Calculated properties

1. La-for-Hf substitution in a monoclinic HfO₂(010) stack with TiN(001) electrodes on both sides and 7.5 extra O per nm², 3.0 angstrom from the electrode's outer atomic plane at interface no. 1, inside monoclinic HfO₂, bonding partners 7 O, 9.4×10¹³ per square centimetre: HSE06 (remark: one site in one model; includes another atom's leaving its site; includes a wider rearrangement of the stack; only its sign was checked against measurements) change in electron barrier height, ΔΦ_B,n (positive = higher EWF) 0.26 eV
2. interstitial F in a stack of a-HfO₂ between W(110) electrodes, O-enriched by 6.2 per nm², separation of 2.2 Å from the electrode's top atomic plane facing interface 1, areal concentration 8.8×10¹³ cm⁻²: HSE06 (remark: one site in one model; only its sign was checked against measurements) change in electron barrier height, ΔΦ_B,n (positive = higher EWF) 0.00 eV
3. interstitial O in a stack of monoclinic HfO2(010) between Pt(111) electrodes, 1.9 Å from the electrode's outer plane at interface 1, 9.4×10¹³ per cm²: r2SCAN (remark: one site in one model; only its sign was checked against measurements) change in electron barrier height, ΔΦ_B,n (positive = higher EWF) 0.22 eV
4. V_O in a TiN(001)-electrode stack of amorphous Ta₂O₅, N = 8.6×10¹³ cm⁻², a-Ta₂O₅ site coordinated to 2 Ta, 3.9 Å from the electrode's outermost plane at interface 1: r2SCAN (remark: one site in one model; the oxide holds a little charge at the Fermi level; only its sign was checked against measurements) change in electron barrier height, ΔΦ_B,n (positive = higher EWF) 0.00 eV
5. Ti on Hf's site in a stack of orthorhombic Hf0.5Zr0.5O2 between TiN(111) electrodes with 5.6 more O per nm², 3.0 Å from the electrode's outer plane at interface 1, in the orthorhombic Hf0.5Zr0.5O2, at a site bonded to 7 O, 6.3×10¹³ per cm²: PBEsol (remark: one site in one model; the oxide holds a little charge at the Fermi level; only its sign was checked against measurements) change in electron barrier height, ΔΦ_B,n (positive = higher EWF) 0.07 eV
6. vacancy on an N site in a stack of m-ZrO₂(010) with TiN(001) electrodes on both sides, topmost electrode plane facing the oxide at interface 1, 5 Ti ligands, N_s = 9.2×10¹³ cm⁻²: HSE06 (remark: one site in one model; only its sign was checked against measurements) change in electron barrier height, ΔΦ_B,n (positive = higher EWF) -0.09 eV
7. Cl on C's site in a stack of monoclinic HfO2(001) between Ti3AlC(001) electrodes, 0.8 Å inside the electrode from interface 1, at a site bonded to 6 Ti, 7.5×10¹³ per cm²: r2SCAN (remark: one site in one model; the defect moves or rebonds away from this site; includes a wider rearrangement of the stack; only its sign was checked against measurements) change in electron barrier height, ΔΦ_B,n (positive = higher EWF) 0.05 eV
8. Cl doping on the O site in an amorphous Al₂O₃ capacitor stack with Mo(110) electrodes on both sides, 1.8 Å from the outermost electrode layer at interface 1, site with 1 Al + 3 Mo nearest neighbours, areal density 8.9×10¹³ cm⁻²: r2SCAN (remark: one site in one model; includes another atom's leaving its site; includes a wider rearrangement of the stack; only its sign was checked against measurements) change in electron barrier height, ΔΦ_B,n (positive = higher EWF) -0.63 eV
9. interstitial H in a stack of amorphous HfO2 between TaN(001) electrodes, 3.2 Å inside the electrode from interface 1, 8.0×10¹³ per cm²: PBEsol (remark: one site in one model; includes a wider rearrangement of the stack; only its sign was checked against measurements) change in electron barrier height, ΔΦ_B,n (positive = higher EWF) -0.02 eV
10. La at Hf's lattice site in an m-HfO₂(001) stack between TaC(001) electrodes, 2.6 Å from the outermost electrode layer at interface 1, site with 1 C + 5 O nearest neighbours, areal density 7.5×10¹³ cm⁻²: HSE06 (remark: one site in one model; includes another atom's leaving its site; another form of the defect shifts it differently; only its sign was checked against measurements) change in electron barrier height, ΔΦ_B,n (positive = higher EWF) 0.41 eV
11. interstitial O in a stack of amorphous SiO2 between Ru(0001) electrodes with 1.1 more O per nm², 1.2 Å from the electrode's outer plane at interface 1, 10.5×10¹³ per cm²: r2SCAN (remark: one site in one model; only its sign was checked against measurements) change in electron barrier height, ΔΦ_B,n (positive = higher EWF) 0.03 eV
12. O site occupied by H in a stack of amorphous Al₂O₃ between two TiN(001) contacts with an extra 5.2 O per nm², 1.8 Å from the outermost electrode layer at interface 1, site with 2 Al + 1 Ti nearest neighbours, areal density 8.6×10¹³ cm⁻²: PBEsol (remark: one site in one model; only its sign was checked against measurements) change in electron barrier height, ΔΦ_B,n (positive = higher EWF) -0.10 eV